| crystal | case | theory | remark | result |
|---|---|---|---|---|
| a-InGaZnO4 at a low density of 4.75 g/cm³ | Zn atom (bonded to 4 O; 3.26 Å from the defect) at an O vacancy (charge 0; the missing O was bonded to 1 In and 2 Ga; nearest metals Ga at 1.5 Å, In at 1.9 Å, Ga at 2.7 Å, Zn at 3.2 Å and Zn at 3.3 Å) | LAK on r²SCAN geometries | such values missed their lab check; a learned potential made the glass | ⁶⁷Zn quadrupolar coupling constant C_Q 22.5 MHz |
| amorphous 1:3:6 indium-gallium-zinc oxide | Zn atom (bonded to 4 O; 3.59 Å from the defect) at an O vacancy holding two H (charge 0; as two H on metals; the missing O was bonded to 1 Ga and 3 Zn; nearest metals Zn at 2.0 Å, Zn at 2.1 Å, Ga at 2.6 Å, Zn at 2.8 Å and Zn at 3.3 Å) | LAK on r²SCAN geometries | such values missed their lab check; a learned potential made the glass | ⁶⁷Zn quadrupolar coupling constant C_Q 26.9 MHz |
| amorphous In-Ga-Zn oxide (In:Ga:Zn = 1:1:2) | Zn atom (bonded to 4 O; 3.95 Å from the defect) at interstitial H (charge +1; as a hydroxyl; nearest metals Zn at 2.3 Å, In at 2.6 Å, In at 2.8 Å, Ga at 2.8 Å and Zn at 3.3 Å) | r2SCAN meta-GGA | such values missed their lab check; a learned potential made the glass | ⁶⁷Zn quadrupolar coupling constant C_Q 20.7 MHz; EFG asymmetry parameter η 0.59 |
| amorphous oxide of Ga and Zn in the atomic ratio 1:1 | Zn atom (bonded to 4 O; 3.48 Å from the defect) at interstitial H (charge -1; as H on metal; nearest metals Ga at 1.6 Å, Zn at 2.4 Å, Ga at 3.0 Å, Ga at 3.2 Å and Zn at 3.3 Å) | r2SCAN meta-GGA | such values missed their lab check; a learned potential made the glass; usually not the lowest form at this charge | ⁶⁷Zn quadrupolar coupling constant C_Q -14.2 MHz; EFG asymmetry parameter η 0.85 |
| amorphous In-Ga-Zn oxide (In:Ga:Zn = 3:1:2) | Zn atom (bonded to 4 O; 3.20 Å from the defect) at interstitial H (charge -1; as H on metal; nearest metals Zn at 1.7 Å, In at 1.9 Å, In at 2.8 Å, Zn at 3.0 Å and Zn at 3.2 Å) | r2SCAN meta-GGA | such values missed their lab check; a learned potential made the glass; usually not the lowest form at this charge; includes a lasting rearrangement of the glass; the sign means little, as η is near 1 | ⁶⁷Zn quadrupolar coupling constant C_Q 14.9 MHz; EFG asymmetry parameter η 0.93 |
| amorphous 1:1:4 indium-gallium-zinc oxide | Zn atom (bonded to 4 O and 1 H; to 4 O without the defect; 1.98 Å from the defect) at interstitial H (charge -1; as H on metal; nearest metals Zn at 1.6 Å, Zn at 2.0 Å, Zn at 2.5 Å, Zn at 2.7 Å and Zn at 3.1 Å) | LAK on r²SCAN geometries | such values missed their lab check; a learned potential made the glass; usually not the lowest form at this charge | ⁶⁷Zn quadrupolar coupling constant C_Q -14.2 MHz |
| amorphous oxide of Ga and Zn in the atomic ratio 2:1 | Zn atom (neighbours O at 1.91, 1.93, 2.06 and 2.11 Å; nearest metal Zn at 2.74 Å; 3.86 Å from the defect) at an O vacancy (charge +2; the missing O was bonded to 1 Ga and 2 Zn; nearest metals Ga at 1.9 Å, Zn at 2.9 Å, Ga at 2.9 Å, Zn at 3.0 Å and Zn at 3.1 Å) | r2SCAN meta-GGA | such values missed their lab check; a learned potential made the glass | ⁶⁷Zn quadrupolar coupling constant C_Q -24.3 MHz; EFG asymmetry parameter η 0.41 |
| amorphous oxide of In and Zn in the atomic ratio 1:5 | Zn atom (bonded to 5 O; 2.73 Å from the defect) at interstitial H (charge +1; as a hydroxyl; nearest metals Zn at 2.4 Å, Zn at 2.4 Å, Zn at 2.6 Å, Zn at 2.7 Å and Zn at 2.7 Å) | LAK on r²SCAN geometries | such values missed their lab check; a learned potential made the glass | ⁶⁷Zn quadrupolar coupling constant C_Q 16.1 MHz |
| amorphous 4:2:3 indium-gallium-zinc oxide | Zn atom (bonded to 5 O; to 4 O without the defect; 3.67 Å from the defect) at interstitial H (charge +1; as a hydroxyl; nearest metals Zn at 2.5 Å, Zn at 2.7 Å, Zn at 2.8 Å, In at 2.9 Å and Ga at 3.6 Å) | HSE06 on r²SCAN geometries | such values missed their lab check; a learned potential made the glass | ⁶⁷Zn quadrupolar coupling constant C_Q -26.1 MHz |
| amorphous 1:3:2 indium-gallium-zinc oxide | Zn atom (bonded to 4 O at 1.92 to 2.07 Å), defect-free, quenched sample 7 | LAK on r²SCAN geometries | such values missed their lab check; a learned potential made the glass | ⁶⁷Zn quadrupolar coupling constant C_Q 22.9 MHz |
| amorphous 2:3:1 indium-gallium-zinc oxide | Zn atom (bonded to 4 O; 3.42 Å from the defect) at an O vacancy (charge 0; the missing O was bonded to 1 In, 1 Ga and 1 Zn; nearest metals Ga at 1.4 Å, Zn at 2.0 Å, In at 2.0 Å, In at 3.3 Å and Zn at 3.4 Å) | HSE06 on r²SCAN geometries | such values missed their lab check; a learned potential made the glass | ⁶⁷Zn quadrupolar coupling constant C_Q 26.3 MHz |
| amorphous oxide of Ga and Zn in the atomic ratio 1:2 | Zn atom (bonded to 4 O at 1.87 to 2.00 Å), defect-free, quenched sample 2 | LAK on r²SCAN geometries | such values missed their lab check; a learned potential made the glass | ⁶⁷Zn quadrupolar coupling constant C_Q -17.1 MHz |
| amorphous 2:1:1 indium-gallium-zinc oxide | Zn atom (bonded to 5 O; 3.55 Å from the defect) at interstitial H (charge -1; as H on metal; nearest metals In at 1.8 Å, Zn at 1.9 Å, Zn at 1.9 Å, Zn at 2.3 Å and Ga at 3.2 Å) | r2SCAN meta-GGA | such values missed their lab check; a learned potential made the glass; usually not the lowest form at this charge | ⁶⁷Zn quadrupolar coupling constant C_Q -24.4 MHz; EFG asymmetry parameter η 0.47 |
| amorphous oxide of In and Zn in the atomic ratio 1:2 | Zn atom (bonded to 3 O and 1 H; to 3 O without the defect; 1.82 Å from the defect) at interstitial H (charge -1; as H on metal; nearest metals Zn at 1.7 Å, Zn at 1.8 Å, In at 2.1 Å, Zn at 3.1 Å and Zn at 3.7 Å) | LAK on r²SCAN geometries | such values missed their lab check; a learned potential made the glass; usually not the lowest form at this charge | ⁶⁷Zn quadrupolar coupling constant C_Q 32.0 MHz |
| amorphous oxide of In and Zn in the atomic ratio 1:3 | Zn atom (bonded to 4 O; 3.57 Å from the defect) at an O vacancy holding one H (charge -1; as H on metal; the missing O was bonded to 1 In and 3 Zn; nearest metals Zn at 1.5 Å, Zn at 1.8 Å, In at 2.0 Å, Zn at 2.5 Å and Zn at 3.1 Å) | LAK on r²SCAN geometries | such values missed their lab check; a learned potential made the glass; it may ionize in a larger cell; metals trap two of the electrons, and in HSE06 such forms are almost never as stable as charge +1 | ⁶⁷Zn quadrupolar coupling constant C_Q 15.9 MHz |
| amorphous 2:1:2 indium-gallium-zinc oxide | Zn atom (bonded to 4 O; to 5 O without the defect; 3.98 Å from the defect) at an O vacancy holding two H (charge 0; as two H on metals; the missing O was bonded to 2 In and 2 Zn; nearest metals In at 2.2 Å, In at 2.2 Å, Zn at 2.6 Å, Zn at 3.1 Å and In at 3.7 Å) | r2SCAN meta-GGA | such values missed their lab check; a learned potential made the glass | ⁶⁷Zn quadrupolar coupling constant C_Q 28.7 MHz; EFG asymmetry parameter η 0.61 |